Relaxed structures from a DFT study of Ta on In's site in InAl3P4 (P-43m)

They can include metastable forms and reference structures, such as a clean host or a free molecule. Learned potentials proposed many of the starting structures, and made any amorphous part.

A periodic cell (Al18In5P24Ta, charge +2), relaxed in r2SCAN with forces of up to 0.25 eV/Å left:
48
Lattice="-5.5794 -5.5794 5.5794 -5.5794 5.5794 5.5794 -5.5794 0 -11.1589" pbc="T T T"
Al -8.389 0.069 -8.344
P -7.042 1.476 -7.009
Ta -11.158 -5.568 -5.578
Al -8.338 -2.762 -5.632
In -5.581 -0.006 -5.559
Al -8.354 2.784 -5.515
P -9.761 -4.17 -4.181
P -7.044 -1.474 -4.126
P -9.697 1.438 -4.119
Al -11.204 -2.761 -2.762
Al -8.358 -0.017 -2.784
Al -2.817 -0.044 -2.814
Al -11.093 2.786 -2.779
Al -5.578 2.773 -2.781
P -7.039 -4.127 -1.474
P -9.689 -1.48 -1.469
P -4.145 -1.451 -1.461
P -7.041 1.448 -1.455
P -12.594 1.476 -1.476
P -9.698 4.136 -1.445
Al -8.367 -2.813 -0.003
In -11.133 -0.003 -0.02
In -5.6 -0.004 0.008
Al -8.368 2.779 -0.002
P -1.4 -1.388 1.395
P -9.696 1.447 1.45
P -7.035 4.139 1.435
P -9.696 -4.126 1.466
P -7.043 -1.478 1.461
P -12.588 -1.447 1.452
P -4.146 1.476 1.47
Al -5.533 -2.764 2.755
Al -13.919 -0.044 2.806
Al -8.376 -0.016 2.777
Al -11.16 2.773 2.773
Al -5.644 2.788 2.772
P -9.689 -1.477 4.116
P -4.11 -1.443 4.105
P -7.038 1.438 4.115
P -6.977 -4.173 4.179
In -11.15 -0.006 5.548
Al -8.382 2.783 5.511
Al -8.398 -2.762 5.628
In -5.575 0.01 5.574
P -7.045 -1.436 7.045
P -9.694 1.473 7.006
Al -8.347 0.069 8.338
P -9.762 -1.387 9.761

A periodic cell (Al18In5P24Ta, atomic moments summing to 1.2 μB), relaxed in r2SCAN with forces of up to 0.20 eV/Å left:
48
Lattice="-5.5794 -5.5794 5.5794 -5.5794 5.5794 5.5794 -5.5794 0 -11.1589" pbc="T T T"
Al -8.369 0.013 -8.367
P -7.034 1.463 -7.032
Al -8.365 -2.785 -5.592
In -5.577 -0.002 -5.583
Al -8.368 2.794 -5.573
P -9.732 -4.152 -4.159
P -7.035 -1.456 -4.128
P -9.699 1.453 -4.124
Al -11.164 -2.786 -2.794
Al -8.365 -0.002 -2.793
Al -2.791 -0.003 -2.792
Al -11.149 2.796 -2.796
Al -5.578 2.788 -2.791
P -7.036 -4.122 -1.46
P -9.697 -1.46 -1.464
P -4.127 -1.456 -1.462
P -12.608 1.463 -1.464
P -7.033 1.452 -1.455
P -9.695 4.126 -1.458
Al -8.368 -2.793 -0.002
In -11.156 -0.003 -0.012
In -5.577 -0.002 0.002
Al -8.367 2.79 -0.002
P -1.427 -1.42 1.422
P -9.704 1.452 1.449
P -7.038 4.13 1.45
P -9.7 -4.123 1.454
P -12.607 -1.453 1.456
P -7.036 -1.458 1.455
P -4.128 1.463 1.46
Al -5.573 -2.788 2.787
Al -13.945 -0.003 2.786
Al -8.369 -0.001 2.785
Al -11.159 2.788 2.783
Al -5.59 2.796 2.789
P -9.698 -1.459 4.118
P -4.119 -1.452 4.117
P -7.036 1.451 4.121
P -7.006 -4.152 4.155
Ta -5.578 -5.575 5.576
Al -8.371 -2.784 5.587
In -11.156 -0.002 5.572
In -5.576 0.004 5.575
Al -8.367 2.793 5.569
P -7.037 -1.446 7.035
P -9.702 1.462 7.026
Al -8.368 0.014 8.363
P -9.731 -1.422 9.732

A periodic cell (Al18In5P24Ta, charge -2, atomic moments summing to 1.7 μB), relaxed in r2SCAN with forces of up to 0.14 eV/Å left:
48
Lattice="-5.5794 -5.5794 5.5794 -5.5794 5.5794 5.5794 -5.5794 0 -11.1589" pbc="T T T"
P -7.049 1.458 -7.037
Al -8.387 -2.823 -5.582
In -5.584 0.007 -5.593
Al -8.379 2.823 -5.593
P -9.72 -4.176 -4.147
P -12.607 -1.467 -4.13
P -7.043 -1.452 -4.136
P -9.704 1.473 -4.131
Al -11.153 -2.822 -2.812
Al -5.589 -2.782 -2.793
Al -13.947 -0.013 -2.787
Al -8.373 0.013 -2.805
Al -2.778 0.009 -2.783
Al -11.167 2.823 -2.808
P -9.697 -1.455 -1.47
P -4.127 -1.452 -1.469
P -12.608 1.454 -1.471
P -7.033 1.462 -1.458
P -9.694 4.126 -1.458
P -7.03 -4.118 -1.449
Al -8.365 -2.778 0
In -11.161 -0.004 -0.016
In -5.573 0.001 0.004
Al -8.369 2.793 -0.001
P -9.706 -4.116 1.446
P -1.447 -1.406 1.441
P -7.031 -1.451 1.464
P -12.609 -1.45 1.461
P -9.708 1.459 1.452
P -4.131 1.457 1.466
P -7.04 4.13 1.45
Al -11.15 -2.782 2.785
Al -5.58 -2.826 2.805
Al -13.958 0.01 2.777
Al -8.361 0.014 2.796
Al -2.788 -0.011 2.781
Al -5.573 2.824 2.805
P -7.015 -4.175 4.14
P -9.689 -1.455 4.124
P -4.122 -1.474 4.119
P -7.034 1.472 4.13
Al -8.348 -2.82 5.576
In -11.147 0.004 5.582
In -5.573 -0.014 5.573
Al -8.359 2.822 5.589
Ta -5.581 5.57 5.578
P -9.686 1.453 7.032
P -9.714 -1.402 9.715

A periodic cell (Al18In5P24Ta, charge -1, atomic moments summing to 1.5 μB), relaxed in r2SCAN with forces of up to 0.18 eV/Å left:
48
Lattice="-5.5794 -5.5794 5.5794 -5.5794 5.5794 5.5794 -5.5794 0 -11.1589" pbc="T T T"
P -7.037 1.458 -7.041
Al -8.383 -2.811 -5.585
In -5.577 0.005 -5.587
Al -8.365 2.796 -5.587
P -9.736 -4.169 -4.173
P -7.04 -1.449 -4.136
P -9.698 1.463 -4.128
Al -11.157 -2.813 -2.818
Al -5.586 -2.779 -2.8
Al -13.946 0.01 -2.788
Al -8.366 0.006 -2.796
Al -2.788 0.014 -2.78
Al -11.16 2.799 -2.801
P -7.034 -4.116 -1.459
P -9.699 -1.458 -1.47
P -4.13 -1.454 -1.463
P -12.61 1.462 -1.466
P -7.031 1.461 -1.456
P -9.695 4.129 -1.465
P -15.282 -1.416 -1.444
Al -8.365 -2.775 -0.003
In -11.155 -0.001 -0.017
In -5.577 0.002 0.005
Al -8.367 2.8 -0.002
P -1.461 -1.421 1.443
P -9.704 1.459 1.449
P -9.699 -4.115 1.451
P -12.605 -1.452 1.455
P -7.03 -1.455 1.461
P -4.13 1.464 1.462
P -7.04 4.135 1.456
Al -11.15 -2.779 2.79
Al -5.578 -2.815 2.812
Al -13.948 0.013 2.774
Al -8.366 0.006 2.788
Al -2.792 0.013 2.784
Al -5.58 2.802 2.798
P -9.692 -1.453 4.125
P -4.121 -1.46 4.122
P -7.039 1.462 4.126
P -7.001 -4.168 4.168
Al -8.353 -2.809 5.58
In -11.153 0.003 5.576
In -5.575 -0.001 5.574
Al -8.374 2.795 5.582
Ta -5.583 5.54 5.581
P -7.032 -1.454 7.028
P -9.699 1.456 7.039

A periodic cell (Al18In5P24Ta, charge +1, atomic moments summing to 0.6 μB), relaxed in r2SCAN with forces of up to 0.24 eV/Å left:
48
Lattice="-5.5794 -5.5794 5.5794 -5.5794 5.5794 5.5794 -5.5794 0 -11.1589" pbc="T T T"
Al -8.366 0.04 -8.364
P -7.023 1.459 -7.024
P -9.743 4.151 -6.969
Al -8.339 -2.758 -5.617
In -5.563 0 -5.567
Al -8.351 2.775 -5.546
P -9.737 -4.14 -4.197
P -7.031 -1.455 -4.128
P -12.625 -1.437 -4.109
P -9.695 1.441 -4.12
Al -11.18 -2.777 -2.783
Al -8.358 -0.008 -2.786
Al -2.793 -0.024 -2.79
Al -11.122 2.789 -2.792
Al -5.578 2.784 -2.783
P -7.049 -4.121 -1.481
P -9.691 -1.471 -1.468
P -4.134 -1.456 -1.458
P -12.604 1.471 -1.473
P -7.033 1.451 -1.451
P -9.697 4.129 -1.455
Al -8.366 -2.801 -0.003
In -11.146 -0.004 -0.022
In -5.584 -0.004 0.01
Al -8.367 2.785 -0.003
P -12.597 -1.452 1.45
P -9.703 1.45 1.445
P -7.037 4.133 1.447
P -9.687 -4.12 1.472
P -7.041 -1.467 1.46
P -4.135 1.471 1.469
Al -5.559 -2.78 2.775
Al -13.942 -0.026 2.782
Al -8.376 -0.007 2.779
Al -11.159 2.785 2.775
Al -5.615 2.792 2.786
P -9.703 -1.457 4.119
P -4.111 -1.443 4.101
P -7.04 1.441 4.115
P -7 -4.142 4.194
Al -8.384 2.772 5.544
Ta -5.579 -5.572 5.58
Al -8.397 -2.758 5.612
In -11.17 -0.001 5.554
In -5.576 0.005 5.575
P -9.714 1.456 7.02
P -6.996 4.15 6.969
Al -8.371 0.04 8.36

A periodic cell (Al36In11P48Ta, charge +2), relaxed in r2SCAN:
96
Lattice="5.5794 11.1589 5.5794 5.5794 5.5794 -11.1589 -5.5794 11.1589 -5.5794" pbc="T T T"
Ta 0.002 16.737 -16.734
Al 0.061 13.941 -13.923
P 1.456 15.299 -12.589
Al 2.787 19.527 -11.153
Al 2.772 8.402 -11.099
In 0.004 11.186 -11.147
Al 2.802 13.956 -11.142
In 0 16.757 -11.133
P 4.13 9.736 -9.705
P 1.461 12.633 -9.691
P -1.457 15.292 -9.699
P 4.121 15.303 -9.696
P 1.461 18.207 -9.694
P 7.05 18.205 -9.687
P 4.126 20.866 -9.706
Al -0.014 8.396 -8.351
Al 8.353 11.149 -8.383
Al -2.767 11.229 -8.393
Al 2.788 11.178 -8.356
Al 0.013 13.976 -8.367
Al 5.569 13.957 -8.378
Al 2.783 16.748 -8.359
Al 5.574 19.53 -8.365
Al 2.794 22.321 -8.379
Al 2.765 5.649 -8.344
Al 5.528 8.401 -8.349
P 4.127 23.796 -7.061
P 4.123 7.051 -7.019
P 1.459 9.713 -7.036
P 7.036 9.689 -7.047
P -1.442 12.63 -7.036
P 4.121 12.637 -7.037
P 1.456 15.299 -7.018
P 7.012 15.303 -7.031
P 4.107 18.218 -7.034
P 7.043 20.85 -7.025
P 1.457 20.879 -7.038
Al 2.806 2.817 -5.593
In 0.011 5.606 -5.574
Al 2.791 8.396 -5.566
In 0.025 11.178 -5.579
In 5.58 11.175 -5.594
Al 8.348 13.944 -5.636
Al -2.77 13.981 -5.63
Al 2.79 13.96 -5.573
In -0.015 16.755 -5.579
In 5.551 16.762 -5.579
Al 2.77 19.541 -5.578
Al -2.766 8.362 -5.518
P -4.193 12.559 -4.193
P 9.767 15.358 -4.181
P 1.466 7.054 -4.118
P -1.431 9.72 -4.124
P 4.141 9.72 -4.124
P 1.464 12.627 -4.117
P 7.06 12.639 -4.134
P -1.468 15.27 -4.123
P 4.121 15.3 -4.122
P 1.444 18.218 -4.097
P 7.013 18.214 -4.117
P 4.098 20.878 -4.115
Al 0.058 2.822 -2.806
Al -2.773 5.571 -2.773
Al 2.801 5.598 -2.792
Al 0.015 8.377 -2.777
Al 5.585 8.381 -2.789
Al -2.766 11.116 -2.766
Al 2.799 11.168 -2.796
Al 0.004 13.947 -2.792
Al 5.579 13.961 -2.808
Al 2.78 16.742 -2.784
Al -0.059 19.523 -2.81
P -1.463 7.055 -1.461
P 4.12 7.057 -1.458
P 1.462 9.723 -1.458
P -1.472 12.626 -1.47
P 4.123 12.637 -1.47
P 1.452 15.287 -1.453
P 7.043 15.298 -1.481
P -1.465 18.184 -1.463
P 4.097 18.218 -1.45
P 1.454 4.155 -1.449
P 1.395 20.938 -1.39
In 0.001 5.621 0.001
Al 2.779 8.377 -0.009
In -0.001 11.16 -0.001
In 5.579 11.181 -0.027
Al 2.792 13.95 -0.005
In -0.001 16.733 0
P 4.126 9.723 1.432
P 7.041 12.634 1.434
P 1.463 7.052 1.464
P 4.133 15.269 1.464
P 1.463 18.181 1.464
Al 2.768 11.118 2.769
P 4.197 12.556 4.198

A periodic cell (Al36In11P48Ta, atomic moments summing to 1.2 μB), relaxed in r2SCAN:
96
Lattice="5.5794 11.1589 5.5794 5.5794 5.5794 -11.1589 -5.5794 11.1589 -5.5794" pbc="T T T"
Al 0.005 13.955 -13.952
P 1.455 15.286 -12.609
In -0.001 11.168 -11.158
Al 2.79 13.951 -11.156
In -0.001 16.748 -11.159
Al 2.789 19.529 -11.157
Al 2.794 8.367 -11.149
P 4.126 9.711 -9.704
P 1.459 12.619 -9.699
P -1.453 15.286 -9.706
P 4.126 15.287 -9.704
P 1.459 18.198 -9.698
P 4.127 20.865 -9.706
Al 2.792 5.583 -8.373
Al -0.003 8.373 -8.367
Al 5.574 8.367 -8.373
Al -2.796 11.163 -8.366
Al 2.789 11.157 -8.368
Al 0.001 13.953 -8.369
Al 5.58 13.952 -8.368
Al 2.789 16.736 -8.367
Al 5.581 19.529 -8.368
Al 2.791 22.316 -8.369
P 4.117 7.043 -7.037
P 1.452 9.706 -7.033
P 7.032 9.698 -7.037
P -1.459 12.622 -7.042
P 4.118 12.622 -7.039
P 1.452 15.287 -7.029
P 7.03 15.286 -7.031
P 4.116 18.202 -7.038
P 9.744 18.155 -6.993
P 1.453 20.867 -7.032
P 7.038 20.858 -7.03
P 4.121 23.782 -7.045
Al 2.791 2.793 -5.582
In 0 5.589 -5.58
Al -2.795 8.376 -5.573
Al 2.789 8.373 -5.578
In -0.001 11.169 -5.58
In 5.582 11.168 -5.583
Al -2.795 13.946 -5.585
Al 2.789 13.951 -5.577
Al 8.375 13.956 -5.582
In -0.004 16.748 -5.575
In 5.578 16.749 -5.58
Al 2.786 19.531 -5.576
P -4.163 12.576 -4.162
P 9.749 15.327 -4.166
P 1.46 7.04 -4.12
P -1.45 9.707 -4.125
P 4.13 9.707 -4.127
P 1.46 12.618 -4.119
P 7.044 12.622 -4.122
P -1.459 15.278 -4.127
P 4.126 15.288 -4.125
P 1.455 18.202 -4.113
P 7.033 18.2 -4.118
P 4.119 20.868 -4.122
Al 0.008 2.787 -2.785
Al 2.791 5.578 -2.79
Al 0.001 8.372 -2.789
Al 5.581 8.372 -2.789
Al -2.793 11.153 -2.792
Al 2.792 11.156 -2.79
Al 0 13.95 -2.789
Al 5.58 13.951 -2.792
Al -2.792 16.732 -2.791
Al 2.788 16.737 -2.787
Al -0.005 19.536 -2.782
P 1.455 4.131 -1.454
P -1.462 7.042 -1.461
P 4.119 7.042 -1.46
P 1.455 9.707 -1.453
P -1.464 12.621 -1.463
P 4.119 12.622 -1.461
P 1.452 15.285 -1.451
P 7.035 15.287 -1.459
P -1.464 18.196 -1.462
P 4.112 18.204 -1.457
P 1.412 20.907 -1.408
Ta 0.001 0.006 0.002
In -0.001 5.59 -0.001
Al 2.789 8.371 0.001
In -0.001 11.166 0
In 5.578 11.169 0
Al 2.789 13.949 0.003
In -0.001 16.75 0
P 1.46 7.038 1.461
P 4.125 9.707 1.451
P 1.463 12.617 1.464
P 7.04 12.621 1.454
P 4.129 15.278 1.458
P 1.461 18.194 1.463
Al 2.794 11.153 2.796
Al 2.791 16.732 2.792

A periodic cell (Al36In11P48Ta, charge -1, atomic moments summing to 1.5 μB), relaxed in r2SCAN:
96
Lattice="5.5794 11.1589 5.5794 5.5794 5.5794 -11.1589 -5.5794 11.1589 -5.5794" pbc="T T T"
Al 2.789 22.302 -13.946
P 1.454 15.278 -12.621
P 4.114 18.19 -12.621
P 4.114 23.772 -12.621
Al 2.781 13.947 -11.162
In 0.003 16.738 -11.17
In 5.576 16.743 -11.159
Al 2.792 19.524 -11.159
In 5.579 22.327 -11.156
Al 2.795 8.357 -11.145
P 4.121 9.707 -9.702
P 1.455 12.613 -9.699
P 7.038 12.609 -9.698
P -1.454 15.282 -9.71
P 4.124 15.274 -9.705
P 1.458 18.192 -9.698
P 7.038 18.192 -9.696
P 4.128 20.858 -9.703
P 7.044 23.76 -9.692
Al 5.589 8.354 -8.397
Al 2.786 11.149 -8.371
Al -0.008 13.941 -8.371
Al 5.581 13.945 -8.365
Al 2.787 16.726 -8.368
Al 8.376 16.732 -8.358
Al 0.001 19.527 -8.367
Al 5.584 19.527 -8.363
Al 2.795 22.313 -8.363
Al 8.366 22.296 -8.366
Al 5.585 25.117 -8.396
P 4.12 7.035 -7.049
P 1.449 9.701 -7.035
P 7.029 9.691 -7.036
P -1.467 12.615 -7.038
P 4.117 12.613 -7.037
P 1.45 15.275 -7.032
P 7.036 15.275 -7.033
P 4.115 18.194 -7.039
P 9.716 18.187 -7.016
P 1.453 20.862 -7.029
P 7.032 20.854 -7.018
P 4.124 23.78 -7.043
Al 2.788 8.359 -5.587
In -0.008 11.158 -5.576
In 5.587 11.159 -5.578
Al -2.813 13.934 -5.568
Al 2.791 13.947 -5.574
Al 8.384 13.958 -5.565
In 0 16.737 -5.57
In 5.586 16.74 -5.58
Al 2.788 19.526 -5.571
In 5.564 22.316 -5.574
Al 2.79 25.095 -5.576
P -4.17 12.562 -4.172
P 9.766 15.311 -4.172
P 1.459 7.034 -4.122
P -1.458 9.699 -4.124
P 4.124 9.696 -4.13
P 1.458 12.613 -4.118
P 7.043 12.616 -4.117
P -1.459 15.271 -4.126
P 4.128 15.282 -4.123
P 1.458 18.193 -4.112
P 7.036 18.189 -4.114
P 4.12 20.855 -4.111
Al 0.009 2.779 -2.783
Al 2.789 5.571 -2.793
Al -0.003 8.368 -2.796
Al 2.79 11.146 -2.79
Al -2.815 11.153 -2.819
Al -0.004 13.944 -2.785
Al 5.585 13.948 -2.786
Al 2.793 16.731 -2.78
Al 8.386 16.714 -2.813
Al 0.011 19.536 -2.77
Al 5.577 19.513 -2.786
Al 2.77 22.292 -2.771
P 1.459 4.127 -1.458
P -1.463 7.035 -1.462
P 4.121 7.034 -1.458
P 1.455 9.695 -1.451
P 4.117 12.614 -1.46
P 7.047 15.277 -1.456
P 4.114 18.195 -1.451
P 1.452 15.276 -1.448
P 1.411 20.887 -1.386
In -0.002 5.577 -0.002
Al 2.793 8.365 0.007
In 5.577 11.16 0.012
Al 2.792 13.946 0.009
In 5.583 16.731 -0.008
Al 2.766 19.537 0.011
P 4.125 9.695 1.462
P 7.044 12.609 1.461
P 4.134 15.274 1.459
Ta 5.551 11.176 5.552

A periodic cell (Al36In11P48Ta, charge +1, atomic moments summing to 0.6 μB), relaxed in r2SCAN:
96
Lattice="5.5794 11.1589 5.5794 5.5794 5.5794 -11.1589 -5.5794 11.1589 -5.5794" pbc="T T T"
Al 2.797 11.149 -13.936
Al 0.03 13.948 -13.942
P 1.453 15.293 -12.605
Al -2.779 13.96 -11.17
Al 2.795 13.954 -11.153
Al 2.788 19.524 -11.159
In 5.578 22.317 -11.158
Al 2.775 8.391 -11.123
In -0.005 11.178 -11.148
In 0 16.75 -11.148
P 4.126 9.724 -9.703
P 1.459 12.628 -9.697
P -1.455 15.287 -9.706
P 4.123 15.295 -9.702
P 1.46 18.2 -9.698
P 7.051 18.198 -9.681
P 4.125 20.86 -9.707
P 7.042 23.763 -9.693
Al 2.788 5.613 -8.369
Al -0.01 8.38 -8.356
Al 5.553 8.379 -8.367
Al -2.79 11.196 -8.368
Al 2.786 11.167 -8.364
Al 0.007 13.964 -8.369
Al 5.574 13.953 -8.375
Al 2.786 16.741 -8.363
Al 8.37 16.713 -8.364
Al 5.575 19.528 -8.363
Al 2.79 22.312 -8.375
P 4.123 23.785 -7.057
P 4.122 7.043 -7.033
P 1.455 9.708 -7.035
P 7.035 9.69 -7.047
P -1.449 12.626 -7.04
P 4.117 12.628 -7.041
P 1.455 15.293 -7.023
P 7.02 15.292 -7.032
P 4.11 18.209 -7.032
P 9.757 18.162 -6.954
P 1.455 20.868 -7.033
P 7.032 20.859 -7.024
In 0.012 5.586 -5.577
Al 2.789 8.38 -5.575
Ta -5.578 11.155 -5.576
In 0.012 11.172 -5.579
In 5.576 11.163 -5.595
Al 8.351 13.936 -5.609
Al -2.774 13.971 -5.607
Al 2.79 13.953 -5.576
In -0.005 16.754 -5.576
In 5.564 16.752 -5.578
Al 2.776 19.534 -5.57
Al -2.77 8.356 -5.543
P -4.176 12.585 -4.2
P 9.75 15.321 -4.195
P 1.464 7.044 -4.121
P -1.439 9.712 -4.123
P 4.133 9.708 -4.128
P 1.462 12.621 -4.118
P 7.043 12.615 -4.13
P -1.456 15.28 -4.125
P 4.123 15.289 -4.123
P 1.452 18.207 -4.098
P 7.022 18.204 -4.116
P 4.101 20.874 -4.107
Al 0.032 2.799 -2.79
Al 2.797 5.587 -2.792
Al 0.01 8.373 -2.783
Al 5.582 8.374 -2.789
Al -2.789 11.134 -2.791
Al 2.796 11.159 -2.794
Al 0.003 13.948 -2.792
Al 5.58 13.95 -2.802
Al 2.786 16.733 -2.783
Al -0.029 19.53 -2.79
P 1.457 4.143 -1.455
P -1.461 7.047 -1.462
P 4.12 7.049 -1.458
P 1.46 9.714 -1.453
P -1.471 12.619 -1.475
P 4.122 12.626 -1.465
P 7.046 15.288 -1.478
P -1.464 18.186 -1.464
P 4.112 18.198 -1.451
P 1.453 15.281 -1.449
P 1.412 20.901 -1.378
In 0.001 5.603 -0.001
Al 2.786 8.374 -0.001
In 0 11.164 0
In 5.579 11.172 -0.013
Al 2.792 13.945 0.003
P 4.129 9.715 1.448
P 7.04 12.624 1.446
P 1.461 7.043 1.462
P 4.132 15.269 1.465
Al 2.783 5.57 2.781

A periodic cell (Al18In5P24Ta, charge +2), relaxed in HSE06 with forces of up to 0.19 eV/Å left:
48
Lattice="-5.5794 -5.5794 5.5794 -5.5794 5.5794 5.5794 -5.5794 0 -11.1589" pbc="T T T"
Al -8.378 0.068 -8.357
P -7.047 1.474 -7.006
Al -8.344 -2.771 -5.638
In -5.586 -0.002 -5.55
Al -8.358 2.794 -5.518
P -9.775 -4.181 -4.194
P -7.053 -1.482 -4.126
P -9.698 1.439 -4.126
Al -11.211 -2.77 -2.769
Al -8.362 -0.014 -2.787
Al -2.805 -0.048 -2.805
Al -11.09 2.793 -2.786
Al -5.576 2.773 -2.78
P -7.049 -4.128 -1.483
P -9.691 -1.49 -1.478
P -4.15 -1.448 -1.457
P -7.036 1.443 -1.455
P -12.588 1.477 -1.481
P -9.704 4.14 -1.436
Al -8.368 -2.815 -0.002
In -11.129 -0.005 -0.027
In -5.602 -0.005 0.018
Al -8.366 2.776 -0.004
P -12.583 -1.445 1.449
P -1.377 -1.373 1.374
P -9.697 1.444 1.448
P -7.03 4.141 1.429
P -9.688 -4.13 1.477
P -7.042 -1.489 1.469
P -4.149 1.479 1.475
Al -5.525 -2.771 2.762
Al -13.929 -0.048 2.798
Al -8.373 -0.016 2.779
Al -11.16 2.772 2.772
Al -5.646 2.795 2.779
P -9.681 -1.484 4.12
P -4.105 -1.435 4.103
P -7.038 1.44 4.117
P -6.96 -4.183 4.191
In -11.148 -0.003 5.54
Al -8.377 2.792 5.512
Ta -5.584 -5.552 5.584
Al -8.389 -2.77 5.632
In -5.577 0.007 5.574
P -7.05 -1.431 7.05
P -9.69 1.472 7.002
Al -8.357 0.068 8.351
P -9.787 -1.367 9.784

A periodic cell (Al18In5P24Ta, charge +1, net moment 1 μB), relaxed in HSE06 with forces of up to 0.12 eV/Å left:
48
Lattice="-5.5794 -5.5794 5.5794 -5.5794 5.5794 5.5794 -5.5794 0 -11.1589" pbc="T T T"
Al -8.357 0.038 -8.379
P -7.029 1.458 -7.022
P -9.769 4.164 -6.957
Al -8.349 -2.773 -5.617
In -5.563 0.003 -5.564
Al -8.359 2.786 -5.554
P -9.758 -4.149 -4.205
P -7.039 -1.459 -4.135
P -9.693 1.441 -4.127
Al -11.187 -2.781 -2.788
Al -8.362 -0.008 -2.788
Al -2.785 -0.025 -2.776
Al -11.117 2.795 -2.799
Al -5.571 2.783 -2.78
P -7.057 -4.125 -1.485
P -9.699 -1.474 -1.47
P -4.142 -1.458 -1.457
P -7.032 1.45 -1.454
P -12.597 1.472 -1.479
P -9.696 4.134 -1.454
Al -8.369 -2.801 -0.003
In -11.147 -0.002 -0.021
In -5.585 -0.002 0.012
Al -8.366 2.785 -0.003
P -12.593 -1.457 1.449
P -9.701 1.45 1.447
P -7.036 4.136 1.447
P -9.679 -4.127 1.478
P -7.035 -1.474 1.462
P -4.139 1.474 1.472
Al -5.55 -2.782 2.781
Al -13.949 -0.024 2.768
Al -8.372 -0.009 2.779
Al -11.165 2.782 2.772
Al -5.62 2.795 2.793
P -9.694 -1.461 4.127
P -4.102 -1.436 4.101
P -7.044 1.442 4.122
P -6.979 -4.15 4.2
Al -8.378 2.786 5.549
Ta -5.582 -5.565 5.581
Al -8.385 -2.772 5.612
In -11.169 0.002 5.553
In -5.577 0.002 5.574
P -9.708 1.456 7.018
P -6.973 4.162 6.956
P -7.052 -1.433 7.052
Al -8.379 0.037 8.373

A periodic cell (Al18In5P24Ta, net moment 2 μB), relaxed in HSE06:
48
Lattice="-5.5794 -5.5794 5.5794 -5.5794 5.5794 5.5794 -5.5794 0 -11.1589" pbc="T T T"
P -7.038 1.464 -7.033
Al -8.373 -2.792 -5.591
In -5.577 0.002 -5.586
Al -8.377 2.8 -5.579
P -9.745 -4.162 -4.172
P -7.037 -1.458 -4.134
P -9.701 1.453 -4.127
Al -11.163 -2.794 -2.801
Al -8.369 -0.003 -2.795
Al -2.78 0.001 -2.783
Al -11.153 2.8 -2.803
P -7.041 -4.128 -1.464
P -9.704 -1.461 -1.463
P -4.122 -1.459 -1.463
P -12.607 1.464 -1.465
P -7.033 1.452 -1.459
P -9.698 4.126 -1.46
Al -8.367 -2.793 -0.003
In -11.158 0 -0.007
In -5.572 -0.001 -0.002
Al -8.367 2.79 -0.003
P -1.413 -1.409 1.411
P -9.695 -4.128 1.456
P -12.61 -1.457 1.455
P -7.03 -1.459 1.455
P -9.7 1.453 1.454
P -4.129 1.465 1.46
P -7.037 4.127 1.453
Al -11.154 -2.791 2.788
Al -5.574 -2.792 2.794
Al -13.955 0 2.776
Al -8.367 -0.004 2.789
Al -2.783 0.009 2.782
Al -11.162 2.788 2.784
Al -5.583 2.802 2.797
P -9.698 -1.46 4.127
P -4.117 -1.447 4.116
P -7.036 1.455 4.12
P -6.991 -4.162 4.166
Ta -5.58 -5.572 5.579
Al -8.362 -2.793 5.585
In -11.157 0.002 5.576
In -5.578 0.002 5.574
Al -8.359 2.799 5.576
P -7.038 -1.446 7.036
P -9.699 1.463 7.029
Al -8.372 0.011 8.369
P -9.745 -1.406 9.744

A periodic cell (Al18In5P24Ta, charge -1, net moment 3 μB), relaxed in HSE06:
48
Lattice="-5.5794 -5.5794 5.5794 -5.5794 5.5794 5.5794 -5.5794 0 -11.1589" pbc="T T T"
P -9.697 -1.445 -7.039
P -7.036 1.46 -7.039
Al -8.399 -2.821 -5.588
In -5.577 0.005 -5.587
Al -8.377 2.799 -5.594
P -9.742 -4.179 -4.178
P -7.047 -1.455 -4.146
P -9.7 1.461 -4.127
Al -11.16 -2.823 -2.834
Al -5.59 -2.774 -2.797
Al -13.958 0.016 -2.776
Al -8.37 0.001 -2.797
Al -2.781 0.017 -2.775
Al -11.166 2.802 -2.808
P -7.041 -4.115 -1.459
P -9.713 -1.463 -1.474
P -4.123 -1.459 -1.459
P -12.603 1.46 -1.46
P -7.031 1.464 -1.465
P -9.698 4.128 -1.466
P -15.293 -1.405 -1.435
Al -8.366 -2.766 -0.003
In -11.152 0.001 -0.008
In -5.577 0.002 -0.001
Al -8.367 2.8 -0.004
P -1.443 -1.407 1.431
P -9.693 -4.115 1.45
P -12.61 -1.456 1.452
P -7.016 -1.462 1.466
P -9.701 1.464 1.458
P -4.132 1.464 1.457
P -7.04 4.129 1.459
Al -11.146 -2.774 2.787
Al -5.573 -2.825 2.829
Al -13.955 0.015 2.769
Al -8.363 -0.001 2.788
Al -2.779 0.014 2.771
Al -5.572 2.805 2.804
P -9.688 -1.456 4.135
P -7.04 1.463 4.122
P -6.994 -4.177 4.172
Al -8.338 -2.817 5.582
In -11.158 0.002 5.576
In -5.579 -0.002 5.575
Al -8.361 2.798 5.591
Ta -5.58 5.547 5.578
P -7.038 -1.443 7.035
P -9.704 1.456 7.033
